Computed values

the reaction Rh(acac)(CO)2* → Rh(CO)2* + acac* on Rh(100), acac: acetylacetonate by rev-vdW-DF2 → d_TS(Rh-O), breaking bond 2.65 Å, ν_imag of the transition state (magnitude, slab frozen) 29 1/cm, q_Bader(ads) at the TS -0.81 e, zero-point energy correction to the forward activation energy -0.03 eV